Compound & Symmetry & System & Method & Remark & Result \\
\hline
InGa2 & I4/mmm & - & vdW-DF3-opt1 & doubtful & density of electronic states g(E) within roughly 0.2 eV on either side of the Fermi level 0.373 states/eV per atom; ⟨v$_F$⟩ 12.18 10⁵ m/s \\
Pd5Cu4 & I4/mmm & +2% biaxial strain in the (100) plane, other dimensions held & r²SCAN+SOC & - & density of electronic states g(E) within roughly 0.2 eV on either side of the Fermi level 0.719 states/eV per atom \\
CLu$_3$Tl & #221 & - & optB88-vdW & - & density of electronic states g(E) within roughly 0.2 eV on either side of the Fermi level 0.116 states/eV per atom \\
AgRu$_7$ & #225 & - & PBEsol & doubtful & density of electronic states g(E) within roughly 0.2 eV on either side of the Fermi level 1.216 states/eV per atom \\
AsBiGaLa & #20 & P = 1.5 GPa & v2-sregTM & - & density of electronic states g(E) within roughly 0.2 eV on either side of the Fermi level 0.077 states/eV per atom \\
Ca2Zn4AlGa3 & C222 & on the lattice of Ca2Zn4AlSn3 & SG4 & - & density of electronic states g(E) within roughly 0.2 eV on either side of the Fermi level 0.401 states/eV per atom \\
ordered Sc$_3$Te$_{0.5}$Se$_{0.5}$ & #38 & +1% biaxial strain parallel to (001) & HISS+SOC & doubtful: the average over energy may be far from the value at the Fermi level itself, and can even change the other way & density of electronic states g(E) within roughly 0.2 eV on either side of the Fermi level 0.804 states/eV per atom \\
ordered CaIn$_{0.8}$Al$_{0.2}$ & #123 & - & r2SCAN & - & density of electronic states g(E) within roughly 0.2 eV on either side of the Fermi level 0.419 states/eV per atom; G$_H$ 22.29 GPa; Hill Young's modulus E$_H$ 55.97 GPa; second-order elastic constant C$_{11}$ 49.77 GPa; second-order elastic constant C$_{12}$ 32.94 GPa; second-order elastic constant C$_{13}$ 32.48 GPa \\
OsRuZr$_8$ & #2 & - & r2SCAN & - & density of electronic states g(E) within roughly 0.2 eV on either side of the Fermi level 1.036 states/eV per atom \\
Ni$_7$Pt & #187 & uniaxial strain ∥ [11$\bar{2}$0]: +1% & PBEsol & - & density of electronic states g(E) within roughly 0.2 eV on either side of the Fermi level 1.905 states/eV per atom; near-E$_F$ spin polarization -79.70 %; maximum local spin moment 0.720 Bohr magnetons; E(ε) − E(0) 0.962 meV per atom; uniaxial stress σ (positive in tension) 2.504 GPa \\
Pd6Cd & R-3 & - & HISS & - & density of electronic states g(E) within roughly 0.2 eV on either side of the Fermi level 0.616 states/eV per atom \\
Pt$_2$S$_2$Se$_4$Ti & #156 & P = 1.5 GPa & r²SCAN+D3(BJ) & - & density of electronic states g(E) within roughly 0.2 eV on either side of the Fermi level 0.237 states/eV per atom \\
infinite-layer LaNiO$_2$ & - & uniaxial strain ∥ [001]: +1.6% & r2SCAN & - & density of electronic states g(E) within roughly 0.2 eV on either side of the Fermi level 0.125 states/eV per atom; near-E$_F$ spin polarization 63.66 %; maximum local spin moment 0.928 Bohr magnetons; E(ε) − E(0) 2.348 meV per atom; uniaxial stress σ (positive in tension) 3.415 GPa \\
MgPd$_3$ & #139 & - & WC & doubtful: the average over energy may be far from the value at the Fermi level itself, and can even change the other way & density of electronic states g(E) within roughly 0.2 eV on either side of the Fermi level 0.720 states/eV per atom \\
Zn4Cu3 & I4/mmm & -1.5% uniaxial strain along [110] & HSE06 & - & density of electronic states g(E) within roughly 0.2 eV on either side of the Fermi level 0.195 states/eV per atom \\
YAg2Pb2 & I4/mmm & - & HSE06 & - & density of electronic states g(E) within roughly 0.2 eV on either side of the Fermi level 0.261 states/eV per atom \\
GeMo$_3$Si$_5$ & #107 & +1% biaxial strain parallel to (110) & r2SCAN & - & density of electronic states g(E) within roughly 0.2 eV on either side of the Fermi level 0.076 states/eV per atom; E(ε) − E(0) 4.419 meV per atom; average in-plane stress (tensile positive) 5.127 GPa \\
CuIrMoW & #25 & uniaxial strain ∥ [010]: +2% & vdW-DF2 & - & density of electronic states g(E) within roughly 0.2 eV on either side of the Fermi level 0.681 states/eV per atom; ⟨v$_F$⟩ 4.195 10⁵ m/s \\
Cu$_3$Ga$_2$Ni$_3$ & #47 & +1.5% biaxial strain parallel to (010) & HSE06 & - & density of electronic states g(E) within roughly 0.2 eV on either side of the Fermi level 0.196 states/eV per atom \\
AuHf$_4$Pt$_3$ & #6 & - & r2SCAN & - & density of electronic states g(E) within roughly 0.2 eV on either side of the Fermi level 0.450 states/eV per atom; G$_H$ 58.66 GPa; Hill Young's modulus E$_H$ 158.9 GPa; VRH Poisson's ratio 0.354; longitudinal acoustic velocity (polycrystalline average) 3.983 km s⁻¹; polycrystalline transverse sound velocity 1.893 km s⁻¹ \\
A15 AuNb$_3$ & - & +3% biaxial strain parallel to (111) & PBEsol & - & density of electronic states g(E) within roughly 0.2 eV on either side of the Fermi level 1.359 states/eV per atom; E(ε) − E(0) 18.05 meV per atom; average in-plane stress (tensile positive) 6.021 GPa \\
TiV$_5$ & #65 & - & BEEF-vdW & - & density of electronic states g(E) within roughly 0.2 eV on either side of the Fermi level 1.820 states/eV per atom \\
ZrSi2-type hafnium digermanide & - & - & HSE06 & - & density of electronic states g(E) within roughly 0.2 eV on either side of the Fermi level 0.239 states/eV per atom \\
AlCu$_3$Mn$_4$ & #71 & - & PBEsol & - & density of electronic states g(E) within roughly 0.2 eV on either side of the Fermi level 0.835 states/eV per atom \\
N$_4$Sc$_3$Ti$_2$ & #166 & keeping the Sc$_3$Zr$_2$N$_4$ lattice & HSE06 & - & density of electronic states g(E) within roughly 0.2 eV on either side of the Fermi level 0.305 states/eV per atom \\
dichromium boride (Cr$_2$B) & #140 & - & WC & - & density of electronic states g(E) within roughly 0.2 eV on either side of the Fermi level 0.877 states/eV per atom \\
Nb$_2$Si$_4$TaV & #47 & P = 12 GPa & LDA & - & density of electronic states g(E) within roughly 0.2 eV on either side of the Fermi level 0.559 states/eV per atom \\
Ti2V2C3 & R3m & - & SCAN+rVV10 & - & density of electronic states g(E) within roughly 0.2 eV on either side of the Fermi level 0.434 states/eV per atom \\
In$_3$Sn & #194 & - & revTPSS & doubtful & density of electronic states g(E) within roughly 0.2 eV on either side of the Fermi level 0.463 states/eV per atom \\
GePd$_3$ & #225 & - & MS2 & - & density of electronic states g(E) within roughly 0.2 eV on either side of the Fermi level 0.453 states/eV per atom; ⟨v$_F$⟩ 7.607 10⁵ m/s \\
Heusler Co$_2$FeGe & #225 & - & PBEsol & - & density of electronic states g(E) within roughly 0.2 eV on either side of the Fermi level 1.237 states/eV per atom; ⟨v$_F$⟩ 2.033 10⁵ m/s; near-E$_F$ spin polarization -69.36 %; G$_H$ 70.95 GPa; Hill Young's modulus E$_H$ 191.3 GPa; second-order elastic constant C$_{11}$ 250.5 GPa \\
MnNi$_5$P & #123 & - & WC & - & density of electronic states g(E) within roughly 0.2 eV on either side of the Fermi level 0.427 states/eV per atom; near-E$_F$ spin polarization 61.46 %; maximum local spin moment 3.224 Bohr magnetons \\